At the PET-MAD-S 1.6 (machine-learned potential) level, the neutral iodine vacancy in HPbOI (C2/m) (32-atom cell, from the pure elements) (remark: doubtful: it includes the strain energy of another functional's geometry) shows an E_form of 2.35 eV.
According to DFT-PBEsol, the neutral lanthanum vacancy in Ba₂La₂ZnW₂O₁₂ (R-3) (38-atom cell, from the pure elements) has an E_form of 13.19 eV.
At the hybrid DFT (HSE06) level, the neutral aluminum vacancy in MnAl₂ (Fddd) (24-atom cell, Al-rich) (remark: doubtful: it includes the strain energy of another functional's geometry) shows an E_form of 0.48 eV.
According to BLYP+D3(BJ), the neutral zinc vacancy (next to 4 Te) in CdZn₂STe₂ (P3m1) (24-atom cell, from the pure elements) (remark: doubtful: it includes the strain energy of another functional's geometry) has an E_form of 1.92 eV.
According to PBEsol+D3, a neutral phosphorus antisite on the gallium site (site 1 of 4) in Ga₆PAs₅ (R3) (24-atom cell, from the pure elements) (remark: doubtful: it includes the strain energy of another functional's geometry) has an E_form of 2.27 eV.
At the DFT (r2SCAN) level, a neutral Ca vacancy (next to 2 Ag and 6 Ga) in Ca6AgGa5 (Cmmm) (36-atom cell, from the pure elements) (remark: doubtful) shows an E_form of 1.99 eV.
At the MS-B86bl level, a neutral O vacancy (next to 3 Al and 1 Zn) in Zn2InAl3O8 (R-3m) (28-atom cell, from the pure elements) (remark: doubtful: it includes the strain energy of another functional's geometry) shows an E_form of 5.68 eV.
According to hybrid DFT (HSE06), a neutral Ni vacancy (site 2 of 2) in MnNi6Zn (P-6m2) (24-atom cell, from the pure elements) (remark: doubtful: it includes the strain energy of another functional's geometry) has an E_form of 1.15 eV.
At the optB88-vdW level, the neutral strontium self-interstitial in SrRhCoO₆ (P312) (27-atom cell, from the pure elements) (remark: doubtful: it includes the strain energy of another functional's geometry) shows an E_form of -4.66 eV.
According to mBEEF, neutral boron at an interstitial site in Ca₂PdZn₇ (P-4m2) (30-atom cell, from the pure elements) (remark: doubtful: it includes the strain energy of another functional's geometry) has an E_form of 1.62 eV.
According to rev-vdW-DF2, the neutral arsenic vacancy (site 3 of 4) in Te₃As₄ (C2/m) (42-atom cell, As-rich) has an E_form of 1.62 eV.
At the vdW-DF3-opt1 level, a neutral Pb vacancy (next to 7 F) in Pb7F12Cl2 (P-6) (42-atom cell, from the pure elements) (remark: doubtful: it includes the strain energy of another functional's geometry) shows an E_form of 5.96 eV.
At the vdW-DF3-opt2 level, a neutral cadmium antisite on the selenium site (next to 2 Cd and 4 Sn) in CdSn₄Se₅ (I4) (30-atom cell, from the pure elements) (remark: doubtful: it includes the strain energy of another functional's geometry) shows an E_form of 1.88 eV.
At the DFT (r2SCAN) level, neutral hydrogen at an interstitial site in Ca₆ZrSe₈ (Fm-3m) (30-atom cell, from the pure elements) shows an E_form of 1.89 eV.
According to r²SCAN+SOC, neutral lithium at an interstitial site in Ge₅Si₅C₂ (P1) (48-atom cell, from the pure elements) (remark: doubtful: it includes the strain energy of another functional's geometry) has an E_form of -0.74 eV.
According to OFR2, the neutral molybdenum self-interstitial in Zr₄MoIn₃ (P4/mmm) (32-atom cell, from the pure elements) (remark: doubtful: it includes the strain energy of another functional's geometry) has an E_form of 2.49 eV.
At the hybrid DFT (HSE06) level, a neutral O vacancy (4-fold site) in BaZnS2O8 (P-3) (36-atom cell, from the pure elements) shows an E_form of 3.09 eV.
At the PET-MAD-S 1.6 (machine-learned potential) level, the neutral gold vacancy in PdAu₂Ag₅ (Pbam) (32-atom cell, from the pure elements) shows an E_form of 1.18 eV.
At the DFT (r2SCAN) level, the neutral tungsten self-interstitial in WAs₂ (C2/m) (36-atom cell, W-rich) shows an E_form of 4.30 eV.
At the DFT-PBEsol level, the neutral selenium vacancy (site 1 of 3) in Mg₃Zn₅S₅Se₃ (P3m1) (64-atom cell, from the pure elements) shows an E_form of 3.43 eV.
At the hybrid DFT (HSE06) level, a neutral palladium antisite on the bromine site in K₅PdO₂Br (P4/mmm) (36-atom cell, from the pure elements) (remark: doubtful: it includes the strain energy of another functional's geometry) shows an E_form of 4.71 eV.
At the r²SCAN+SOC level, the neutral yttrium vacancy (11-fold site) in Y₆Ga₂Al (P-62m) (27-atom cell, from the pure elements) (remark: doubtful: it includes the strain energy of another functional's geometry) shows an E_form of 1.95 eV.
At the PET-MAD-S 1.6 (machine-learned potential) level, the neutral rhodium vacancy in NbRh₂Zn (I4/mmm) (32-atom cell, from the pure elements) (remark: doubtful: it relaxed to a cell whose proportions differ from the given one's by over 8%) shows an E_form of 2.27 eV.
According to optB88-vdW, the neutral aluminum vacancy (site 3 of 3) in AgAl₆ (I4/mmm) (35-atom cell, Ag-rich) (remark: doubtful: it includes the strain energy of another functional's geometry) has an E_form of 0.29 eV.
At the PET-MAD-S 1.6 (machine-learned potential) level, a neutral W vacancy (site 1 of 4) in Ta2W4CN5 (P3m1) (48-atom cell, from the pure elements) shows an E_form of -0.27 eV.
According to DFT-PBEsol, a neutral Cd interstitial in MgCd4Zn3O8 (P3m1) (48-atom cell, from the pure elements) has an E_form of 2.14 eV.
According to DFT (r2SCAN), neutral oxygen at an interstitial site in Au₃Ag₇Sn (P3m1) (33-atom cell, from the pure elements) (remark: doubtful: a reported test of magnetic order or of stability may not show what is said of it) has an E_form of -0.70 eV.
At the DFT (r2SCAN) level, the neutral rubidium vacancy (7-fold site) in Rb₃LuP₂O₈ (P-3m1) (42-atom cell, from the pure elements) shows an E_form of 4.68 eV.
At the HSE06+D3(BJ) level, a neutral vanadium antisite on the sulfur site (site 6 of 6) in Mo₃VS₆Se₂ (P3m1) (36-atom cell, from the pure elements) (remark: doubtful: it includes the strain energy of another functional's geometry) shows an E_form of 3.46 eV.
At the rVV10 level, the neutral astatine vacancy in GeBrAt (P3m1) (27-atom cell, from the pure elements) shows an E_form of 2.38 eV.
According to DFT (r2SCAN), a neutral germanium antisite on the tellurium site in SnGe₅Se₅Te (P3m1) (48-atom cell, from the pure elements) (remark: doubtful: it includes the strain energy of another functional's geometry) has an E_form of 0.95 eV.
At the DFT (LDA) level, the neutral vanadium vacancy (next to 2 S and 4 Se) in MoVS₃Se (Pmm2) (24-atom cell, from the pure elements) (remark: doubtful: it includes the strain energy of another functional's geometry) shows an E_form of 5.19 eV.